Simulation summary

At the r2SCAN+rVV10 level, the (11-20) surface of Er6Pd2Si [P-62m] shows a surface energy of 1.25 J/m². According to HSE06, Nb2O5 (niobium oxide) [I-4] has a calculated least direct gap of 3.85 eV. When Nb2O5 (orthorhombic, Pbam) is measured, the band gap is 3.5 eV. According to r2SCAN, the (01-11) surface plane of Cs3BiV2O8 (cesium bismuth vanadium oxide) [P-3m1] has a surface energy of 0.32 J/m². At the r2SCAN level, Sr3As2O6 [R-3] shows a net magnetic moment of 0.00 μB per atom. At the r2SCAN level, the (10-17) surface of Ta4C3 [R3m] shows a surface energy of 2.59 J/m². At the r2SCANh level, Ag13CuIn7Ga7O28 [P3] shows a volume of 13.2 Å³ per atom. At the r2SCAN+U level, RbBiF4 [R-3m] shows a density of 5.61 g/cm³ and an energy above competing phases of 30 meV/atom. Measurements on RbBiF4 (Fm-3m) find a density of 6.3 g/cm³. At the r2SCAN+rVV10 level, Mg2SI2 [P-3c1] shows a density of 4.05 g/cm³, an energy above competing phases of 70 meV/atom and a cohesive energy of 3.27 eV/atom. At the r2SCAN+rVV10 level, the (100) surface of beta-V2O5 [P21/m] shows a semilocal ionisation energy of 9.05 eV and a semilocal electron affinity of 7.25 eV. Measurements on V2O5 (Pmmn) find an electron affinity of 6.46 eV. According to the study of a defect (r2SCAN+rVV10, against HSE06's band edges), the H interstitial in InAlSi2Se6 [I4/mcm] has a defect's formation energy in mid-gap, under the growth that favours it of 1.70 eV. According to DD-RSH-CAM with spin-orbit coupling, CaY2Te4 (calcium yttrium telluride) [Pnma] has a calculated excess of the least direct gap over the band gap by DD-RSH-CAM of 0.00 eV. At the r2SCAN level, NaCa12BiSn4Te18 [P4/mmm] shows a density of 4.92 g/cm³, an energy above competing phases of 22 meV/atom and a cohesive energy of 3.68 eV/atom. According to r2SCAN, MgNiGe2O6 [C2/c] has a density of 5.00 g/cm³, an energy above competing phases of 16 meV/atom and a cohesive energy of 5.08 eV/atom. At the r2SCAN+rVV10 level, a (100)-oriented ordered SnTe0.25Se0.75 surface [P213] shows an ionization potential of 4.92 eV. At the r2SCANh level, Ca7CuZn8O16 [P21] (remark: the magnetic order is undecided) shows a largest atomic moment of 0.69 μB, a magnetisation of 0.03 T and a lead of parallel spins over the best other order of 1 meV per magnetic atom. At the r2SCAN, averaged at 300 K, over all directions level, Sn6SiO8 [P63mc] shows a mean hole mass of 3.91 mₑ. According to r2SCAN, the Cu-Au-Zn compound CuAu2Zn [Fm-3m] has a density of 14.46 g/cm³, an energy above competing phases of -6 meV/atom, a cohesive energy of 3.18 eV/atom and a states at Fermi level of 0.27 per eV per atom. According to r2SCAN, Li3Hf2ZrIr3Si3 [P3m1] has a formation energy of -0.88 eV per atom. According to r2SCAN+rVV10, Ba2SrBeO4 (barium strontium beryllium oxide) [C2/c] has a bulk modulus of 82 GPa. At the r2SCAN level, Tl12Ru12O41 (thallium ruthenium oxide) [Imm2] shows a volume of 12.4 Å³ per atom. At the r2SCAN level, LiSc3Sb2Te2 [R-3m] shows a bulk modulus of 49 GPa. According to r2SCAN with independent particles and HSE06's gap, at 589 nm, Si5C5H2 [P3m1] (gap: HSE06, wavelength: 589, thickness: 500) has a refractive index at 589 nm, if that lies below the direct gap of 2.37 and a birefringence at 589 nm, if that lies below the direct gap of 0.033. According to r2SCAN, Zr3Si (zirconium silicide) [P42/n] has an elongation of the equilibrium shape of 1, a flatness of the equilibrium shape of 1.03, a share of the equilibrium shape on its main form of face of 24 %, a mean surface energy of the equilibrium shape of 1.91 J/m², a formation energy of a 5 nm particle of -0.292 eV per atom and a sphericity of the equilibrium shape of 0.97. According to r2SCAN, the Ni-Pd-Pt-Al compound NiPd4Pt8Al [R-3m] has a net magnetic moment of 0.00 μB per atom. At the r2SCAN+U+rVV10 level, Y2CuO4 (yttrium copper oxide) [Cmce] shows a largest atomic moment of 0.57 μB, a magnetisation of 0.00 T and a lead of parallel spins over the best other order of -159 meV per magnetic atom. At the r2SCAN+D4 level, ordered WTe0.25S1.75 [R3m] shows a net magnetic moment of 0.00 μB per atom. At the PBEsol level, a (10-13)-oriented Th2PO2 surface [P-3m1] shows a surface energy of 1.13 J/m². According to r2SCAN, NaLaTi2O6 (sodium lanthanum titanium oxide) [R32] has a density of 5.10 g/cm³, an energy above competing phases of 24 meV/atom and a cohesive energy of 6.45 eV/atom. According to r2SCAN, CsLa2Te2F3 [R-3m] has a net magnetic moment of 0.00 μB per atom. At the r2SCAN+rVV10 level, KSr2YPtZn3 [P3m1] shows a shear modulus of 7 GPa and a Young's modulus of 19 GPa. According to r2SCAN, CaPbSb2O7 [Imma] has a shear modulus of 90 GPa and a Young's modulus of 226 GPa. At the r2SCAN level, a (010)-oriented Sr16Sn7PoO32 surface [P2/m] shows a surface energy of 0.89 J/m².